We ran r2SCAN on Se on Si's site next to interstitial N in diamond cubic Si (Fd-3m) (in its lowest form at each charge) and found that its ΔV<sub>rel</sub> (q = +1, E<sub>F</sub> = E<sub>V</sub>) is 15.2 Å3, its relaxation volume ΔV<sub>rel</sub> of the +1 charge state, Fermi energy at the conduction band edge is 12.4 Å3, its (dE_f/dε_∥)_min over orientations, (001) biaxial strain, tension positive, q = +1, E<sub>F</sub> = E<sub>VBM</sub> is -152 meV/%, its max. slope of formation energy vs. (001) biaxial tensile strain across orientational variants of the defect, q = +1, E<sub>F</sub> = VBM is -45 meV/%, its strain sensitivity of the defect formation energy under [110] uniaxial tensile stress, signed minimum over orientations (q = +1, Fermi level at VBM) is -136 meV/% and its max ∂E<sub>form</sub>/∂ε for [110] uniaxial stress, tension positive, maximum taken over orientations, charge state q = +1, ε<sub>F</sub> = VBM is 9 meV/%. When H<sub>3</sub>O⁺-assisted cleavage of the Si–O bond by H<sub>3</sub>PO<sub>4</sub> in water for the Si(OSiH<sub>3</sub>)<sub>3</sub>-OSiH<sub>3</sub> cluster model of SiO<sub>2</sub> (explicit solvation by 3 extra waters, 1 molar etchant in preassociated form, associative channel) is calculated with ωB97M-V/SMD//B3LYP-D4 (remark: this method missed its lab check), the ΔG(separated reactants → reactant complex) at 25 °C is 42.0 kJ mol⁻¹, the Gibbs free energy of the first transition state (Si-O bond formation and 2 H transfers) relative to the separated reactants at 25 °C is 75.2 kJ mol⁻¹, the relative Gibbs energy of the intermediate adduct (25 °C, separated reactants taken as zero) is 67.5 kJ mol⁻¹, the G<sub>rel</sub>(TS2) at 25 °C (Si–O bond rupture, isolated reactants = 0) is 81.1 kJ mol⁻¹ and the ΔG<sub>PC</sub> relative to isolated reactants (T = 25 °C) is 41.7 kJ mol⁻¹.